{"formula": "reaction Rh(C2H4)(acac)* → Rh(acac)* + C2H4* on Rh(100)", "case": "acac: acetylacetonate", "xc": "rev-vdW-DF2", "TS Rh···C distance (bond cleavage) [Å]": 3.06, "transition-state imaginary-mode wavenumber with immobile slab atoms, sign dropped [cm-1]": 35, "Q_ads^TS (Bader, net) [e]": -0.43, "ZPVE correction to the forward barrier height [eV]": -0.06}